Compound  Symmetry  Case  Functional  Result
χ-Co3W  -  -3% biaxial strain in the (10-10) plane  optB88-vdW  computed energy gap 0.00 eV
BeZnS2  Pmc21  -  r²SCAN  reciprocal of the direction-averaged inverse hole effective mass 0.603 m₀